Crystal  Space group  Case  Method  Remark  Result
diamond-cubic Ge  Fd-3m  I on Ge's site, charge +1, no free-carrier scattering, 1e20 defects/cm³  r2SCAN + T-matrix and Boltzmann transport  this method missed its lab check on dopants that give free carriers; rough, as its electronic state depends on the k-points; sensitive to a small gap between the defect's levels  lattice thermal conductivity κ_L at room temperature for a boundary mean free path of 20 nm 6.00 W/m·K; lattice thermal conductivity κ_L at room temperature for a boundary mean free path of 100 nm 10.1 W/m·K; lattice thermal conductivity κ_L at room temperature for a boundary mean free path of 1000 nm 14.7 W/m·K
wurtzite gallium mononitride  P6_3mc, hexagonal  Os_Ga center, charge +2, spin 1/2, about Cs symmetry, nucleus: Ga with 4 N at 1.92 to 2.01 Å, 3.19 Å from the atom with the most spin  PBEsol on HSE06 geometries  the isotropic part lacks core polarization  isotropic hf interaction constant a of ⁶⁹Ga -8.62 MHz; axial hyperfine coupling constant b of ⁶⁹Ga (with A∥ = a + 2b) -0.35 MHz
fluorinated (0001) surface of α-Al2O3, with 5.1 terminal and 5.1 bridging F per nm²  -  recoil ejection of Al from the surface, surface-normal outward recoil, E_r = 24.94 eV, Al with 5 Al-O / 1 Al-F bonds to the surface, 3.24 Å below the topmost atom, lateral cell 1.37 nm², 0 K, one trajectory  r2SCAN molecular dynamics  -  outward z-displacement of Al at time 4.1 fs 0.54 Å; outward z-displacement of Al at time 8.49 fs 1.07 Å; outward z-displacement of Al at time 12.35 fs 1.52 Å; outward z-displacement of Al at time 17.22 fs 2.06 Å; outward z-displacement of Al at time 21.62 fs 2.50 Å; outward z-displacement of Al at time 27.46 fs 3.04 Å
halite-structure MgO with 1 Zr at Mg sites plus 1 Mg vacancy, 16 formula units per cell  -  minimum-energy configuration among those examined, no residual stress, sp. gr. I4/mmm  DD-PBE0 on r2SCAN+rVV10 geometries  not checked against measurements  calculated band gap E_g 7.8 eV
amorphous Ga-Zn oxide (Ga:Zn = 1:2)  -  Ga atom (bonded to 4 O at 1.81 to 1.86 Å), defect-free, quenched sample 3  HSE06 on r2SCAN geometries  such values missed their lab check; a learned potential made the glass  NQCC C_Q for Ga-71 -14.1 MHz
cubic aluminium arsenide (AlAs)  F-43m, cubic  substitutional Mg on the Al site at the As-core 30° Shockley partial, Burgers vector 1/6⟨112⟩, line along ⟨110⟩, glide plane (111), core structure: glide set, with its core atoms paired along the line, one defect per 16.1 Å of line  r2SCAN  -  nearest-neighbour distance of Mg in the bulk, charge state -1 2.55 Å; Löwdin atomic charge on Mg in the bulk (q = -1) 1.44 e
a-In-Zn-O (cation ratio In:Zn = 1:2)  -  O atom (bonded to 2 In and 2 Zn; 3.96 Å from the defect) at an O vacancy holding one H (charge +1; as H on metal; the missing O was bonded to 5 Zn; nearest metals Zn at 1.9 Å, Zn at 2.0 Å, Zn at 2.1 Å, Zn at 2.4 Å and Zn at 2.5 Å)  r2SCAN  not checked against measurements; a learned potential made the glass; without the cell's charged background, about 0.2 eV higher per unit of positive charge; with the core hole its sign may differ  ΔE_B(O 1s, initial state) with respect to the pristine-film O average -0.09 eV; O 1s binding energy shift in the initial-state approximation, relative to the same atom without the defect -0.06 eV
Cl/Si0.5Ge0.5(100)-p(2×2) (buckled dimers) at 9.8 Cl nm⁻², from the clean surface  -  removal of one surface atom as SiCl3(g), 1.23 nm² surface cell  r2SCAN+rVV10  not checked against measurements; a rebuilt layer, which a real surface needn't reach; an upper bound; one random arrangement of the alloy  removal energy at the easiest site found, with any ligands taken from the surface 2.30 eV
gaseous ZnEtPh  -  name: ethyl(phenyl)zinc  binary-encounter-Bethe (BEB) theory on Hartree-Fock orbitals with an ωB97M-V threshold  this method missed its lab check  maximum total electron-impact ionization cross section 21.1 Å²
clean (110) surface of GaSb  -  reaction SiH4(g) → SiH3* + H* (dissociative adsorption; SiH3 goes to the Ga atom and H to the Sb atom) at two bonded surface atoms (bare Ga and bare Sb), 1.58 nm² surface cell  transition-state theory on HSE06-D3(BJ)//r2SCAN+rVV10  r2SCAN+rVV10 missed its lab check on barriers  log10 of the reaction rate per free site in s⁻¹ from the gas at 1 Torr and 400 °C -2.0; log10 of the reaction rate per free site in s⁻¹ from the gas at 1 Torr and 550 °C -0.9; log10 of the reaction rate per free site in s⁻¹ from the gas at 1 Torr and 700 °C -0.1; log10 of the rate constant in s⁻¹ from the adsorbed state at 400 °C 3.9; log10 of the rate constant in s⁻¹ from the adsorbed state at 550 °C 5.4; log10 of the rate constant in s⁻¹ from the adsorbed state at 700 °C 6.5
adlayer of atomic Al on Al/Cu-terminated θ-CuAl2(101)  -  surface cell area 1.41 nm²  rev-vdW-DF2  lies above a mixture of thinner and denser layers in rev-vdW-DF2  work function Φ at 6.4 nm⁻² 4.26 eV; average Bader charge per adsorbate at a coverage of 6.4 nm⁻² 0.17 e; work function Φ at 8.5 nm⁻² 4.23 eV; average Bader charge per adsorbate at a coverage of 8.5 nm⁻² 0.15 e; work function Φ at 10.7 nm⁻² 4.35 eV; average Bader charge per adsorbate at a coverage of 10.7 nm⁻² 0.18 e
a bilayer of SnSSe (S-Sn-Se from the bottom) on SnSe2 in AbC BcA stacking  -  sites lettered from the bottom, anions in capitals, strained to a common lattice  optB86b-vdW  not checked against measurements  potential step ΔV (upper minus lower vacuum) 275.0 mV; interlayer shear frequency ω_S in the rigid-layer model 13.1 cm⁻¹; rigid-layer breathing mode frequency 27.0 cm⁻¹